r2SCAN+U run on FeSb4O12 [P1] finished: average electron effective mass = 32.00 m0
r2SCAN+rVV10 run on KLi2(OH)3 [P21/m] finished: average electron effective mass = 0.55 m0
r2SCAN+rVV10 run on K2LiIrCl6 [P-3m1] finished: average electron effective mass = 1.30 m0
r2SCAN+rVV10 run on RbSrI2Cl [P4/mmm] finished: average electron effective mass = 0.39 m0
r2SCAN+rVV10 run on Y(NH3)(BH4)3 [Cmc21] finished: average electron effective mass = 0.95 m0
r2SCAN meta-GGA run on RbBa(NH2)3 [C2/c] finished: average electron effective mass = 0.47 m0
r2SCAN+rVV10 run on C26H26Br2O2P2 [P-1] finished: average electron effective mass = 4.20 m0
r2SCAN meta-GGA run on Rb4NaPu3O12 [Im-3m] finished: average electron effective mass = 2.50 m0
r2SCAN+U run on Na2MnGa2O6 [C2/m] finished: average electron effective mass = 8.30 m0
r2SCAN+U run on Sr2MnWO6 [P21/c] finished: average electron effective mass = 2.70 m0
r2SCAN+rVV10 run on CuAu2F8 [P-1] finished: average electron effective mass = 3.30 m0
r2SCAN meta-GGA run on MgNpS3 [P21/m] finished: average electron effective mass = 11.00 m0
r2SCAN+rVV10 run on BaPb2Se3 [Immm] finished: average electron effective mass = 0.24 m0
r2SCAN+rVV10 run on MoTeSe [R3m] finished: average electron effective mass = 0.66 m0
r2SCAN+rVV10 run on C17H10N2O4 [P-1] finished: average electron effective mass = 15.00 m0
r2SCAN+rVV10 run on Rb2LaYTe4 [P2/m] finished: average electron effective mass = 0.59 m0